tetragonal Hf₃Pd [P4/mmm] | HSE06 | bulk modulus 122 GPa
monoclinic Sc₆NiRu₂Ir₃ [C2/m] | MACE-MPA-0 (machine-learned potential) | bulk modulus 155 GPa
tetragonal Y₂ZnGeN₄ [I4̄] | PBEsol | bulk modulus 135 GPa
Al4NP2As [Amm2] | PBEsol | bulk modulus 91 GPa
trigonal Hf₃MnP₄ [P3m1] | PBEsol | bulk modulus 167 GPa
tetragonal Au₄Cu₃ [I4/mmm] | EAM (force field) (remark: doubtful: it relaxed to a cell whose proportions differ from the given one's by over 8%) | bulk modulus 145 GPa
hexagonal Ti₂VC₂Si [P6̄m2] | PET-MAD-S 1.6 (machine-learned potential) | bulk modulus 182 GPa
CaLaSi2 [Cmcm] | PBEsol | bulk modulus 58 GPa
tetragonal YPdAl₅ [P4/mmm] | PBEsol | bulk modulus 96 GPa
monoclinic MgZnSn₂Se₃Te [Cm] | MACE-MPA-0 (machine-learned potential) | bulk modulus 23 GPa
tetragonal Ag₂TeI₄ [I4/m] | GFN1-xTB (tight binding) | bulk modulus 10 GPa
trigonal Fe₂In₃ [P3̄m1] | PBEsol | bulk modulus 93 GPa